DFT results

r2SCAN+rVV10 predicts that AlSbSiB3N3Te (P3) has an atomic volume of 19 Å³/atom. r2SCAN gives BaMgZn12 (Fm-3c) an atomic volume of 17 Å³/atom. r2SCAN+U+rVV10 gives CaTiCl6 (R-3, rhombohedral) an atomic volume of 25 Å³/atom. r2SCAN+U predicts that La2MnTiO6 (P21/c) has an atomic volume of 13 Å³/atom. vdW-DF-cx predicts that ScAsO3 (R-3, rhombohedral) has an atomic volume of 15 Å³/atom. r2SCAN gives Cu6AlSi (Pmm2) an atomic volume of 12 Å³/atom. PBEsol predicts that Na2Al4O7 (P-3, trigonal) has an atomic volume of 10 Å³/atom. HSEsol gives Be2NiO3 (P42/mmc, tetragonal) an atomic volume of 8 Å³/atom. r2SCAN gives CaLa(O2)2F (Cm, monoclinic) an atomic volume of 13 Å³/atom. HSE06 predicts that SrMg3Al2Si2O10F2 (C2) has an atomic volume of 12 Å³/atom. r2SCAN predicts that Si3As4 (C2/m, monoclinic) has an atomic volume of 26 Å³/atom. r2SCAN gives Ta2NbB2 (P4/mbm) an atomic volume of 13 Å³/atom. r2SCAN predicts that TlBaCu4Se4 (Cmmm) has an atomic volume of 21 Å³/atom. r2SCAN+rVV10 predicts that BiScO4 (P-421m, tetragonal) has an atomic volume of 13 Å³/atom. r2SCAN gives BaRu2O8 (Fddd) an atomic volume of 16 Å³/atom. r2SCAN+D4 predicts that W3B2C (Cmcm, orthorhombic) has an atomic volume of 10 Å³/atom. r2SCAN predicts that CuTa3O8 (P-62m) has an atomic volume of 11 Å³/atom. r2SCAN+rVV10 gives CuAgAsP3 (P21/c, monoclinic) an atomic volume of 18 Å³/atom. r2SCAN predicts that HfIr6InB (P4/mmm, tetragonal) has an atomic volume of 15 Å³/atom. r2SCAN+U gives AlMoO3 (P63/mmc, hexagonal) an atomic volume of 11 Å³/atom. r2SCAN+rVV10 predicts that CsAu5Ga8 (Cmmm) has an atomic volume of 21 Å³/atom. PBEsol gives CoAuO2 (R-3m, rhombohedral) an atomic volume of 11 Å³/atom. r2SCAN gives MoRe3C2 (P-6m2, hexagonal) an atomic volume of 12 Å³/atom. HSE06 gives LaAlSiO (P4/nmm) an atomic volume of 19 Å³/atom.